Computed values

formula; system; functional; remark; Ir 4f7/2 core-level binding energy relative to EF (calibrated against one experimental peak) [eV]; ΔEB(Ir 4f7/2) relative to the substrate line [eV]
p(2×2)-O/Ir(111) (0.25 ML, fcc hollow); "surface Ir atom (bonded to 9 Ir, and to I of the adsorbate; 1.2 Å below the adsorbate-free surface's top heavy atom; one of 3 alike) beside intact adsorbed HfI4, adsorbed at an areal density of 0.98/nm²"; RPBE ΔSCF on r2SCAN+rVV10 geometries; "its lab check passed, but had no case like this; partly dissociated, with a bond stretched by over 18%; at best metastable, as a reacted form is lower; a bond of the surface opens"; 60.37; -0.44